Simulation summary

N(O) in wurtzite zinc oxide (charge 0, spin 1/2, about Cs symmetry, nucleus: Zn with 1 N at 1.96 Å and 3 O at 1.97 to 1.99 Å, 1.96 Å from the atom with the most spin) was studied in DD-PBE0 on HSE06 geometries (remark: its structure isn't quite that of the measured centre; the isotropic part lacks core polarization), where its isotropic hyperfine coupling constant of ⁶⁷Zn equals -14.6 MHz and its ⁶⁷Zn dipolar hyperfine coupling T (A∥ = a_iso + 2T) equals 4.22 MHz.